Calculated properties

r²SCAN gives an In atom (bonded to 6 O at 2.07 to 2.28 Å) in amorphous InGaZnO4 (defect-free, quenched sample 6) (remark: such values missed their lab check, which had only other elements; a learned potential made the glass) a quadrupole coupling C_Q of ¹¹⁵In of 180 MHz and a field-gradient asymmetry η of 0.43.